Task: estimate the r²SCAN on HSE06 geometries result for a Sr substitutional on Hf complexed with an interstitial Li atom in monoclinic hafnium(IV) oxide (P2_1/c, No. 14) (charge 0, spin 1/2, about C1 symmetry, nucleus: Hf with 7 O at 1.96 to 2.26 Å, 2.26 Å from the atom with the most spin) (remark: this charge is never the stable one; the isotropic part lacks core polarization).
Answer: isotropic hyperfine coupling constant of ¹⁷⁷Hf -17.1 MHz and dipolar ¹⁷⁷Hf hyperfine coupling constant T (A∥ = a_iso + 2T) -0.84 MHz